Computed values

Task: estimate the a mean-field microkinetic model on RPBE//rev-vdW-DF2 (worse than guessing on published processes) result for thermal ALD of Mo on Mo(110) using MoO2(acac)2 followed by H2O (doses: 10 Pa for 2 s then 100 Pa for 10 s, with 5 s purges, acac: acetylacetonate) (remark: this model missed its lab check; the model has no sink for the precursor's carbon, so any that stays limits growth; saturation is unsure, as dense layers rebuild the surface; no growth of Mo, with solid C favoured; that may be false, as this functional puts deposition too far uphill).
Answer: net number of Mo atoms deposited per unit area per cycle at 100 °C 0.00 atoms/nm², net number of Mo atoms deposited per unit area per cycle at 200 °C 0.00 atoms/nm² and net number of Mo atoms deposited per unit area per cycle at 300 °C 0.00 atoms/nm²